Simulation summary

HfCu in R-3m | PW91 | density of states within about 0.2 eV of the Fermi level: 1.110 states/eV per atom | mean Fermi velocity: 3.341 10⁵ m/s
MgY6Ag in P-6m2 | PW91 | density of states within about 0.2 eV of the Fermi level: 1.459 states/eV per atom
TaSnSe4, 2D form | DFT-r2SCAN | density of states within about 0.2 eV of the Fermi level: 0.404 states/eV per atom
LuCoMnSi2 in I-4m2 | DFT-PBEsol | density of states within about 0.2 eV of the Fermi level: 0.936 states/eV per atom | spin polarisation near the Fermi level: -56.33 % | largest spin moment on one atom: 1.124 μB
BaCaRuO4 in I4mm | vdW-DF-cx | density of states within about 0.2 eV of the Fermi level: 0.518 states/eV per atom
Fe3PtB4 in Imm2 | DFT-r2SCAN | density of states within about 0.2 eV of the Fermi level: 0.413 states/eV per atom | spin polarisation near the Fermi level: -21.63 % | largest spin moment on one atom: 2.361 μB
Li2PbNP in P4/mmm | r2SCAN+D3(BJ) | density of states within about 0.2 eV of the Fermi level: 0.482 states/eV per atom
ZrPt3Si3Ge in Pm, at 12 GPa | DFT-PBEsol | density of states within about 0.2 eV of the Fermi level: 0.383 states/eV per atom
GaTaCGe in P3m1, on the lattice of GaVCGe | DFT-PBE | density of states within about 0.2 eV of the Fermi level: 0.417 states/eV per atom
CrFeB4 in P-6m2, +1% uniaxial strain along [1-100] | PW91 | density of states within about 0.2 eV of the Fermi level: 0.478 states/eV per atom
Sn2AsI in Pmc2_1, -2.4% uniaxial strain along [001] | r2SCAN+rVV10 | density of states within about 0.2 eV of the Fermi level: 0.175 states/eV per atom
MoReSe4 in P-6m2, at 3 GPa | optB88-vdW | density of states within about 0.2 eV of the Fermi level: 0.638 states/eV per atom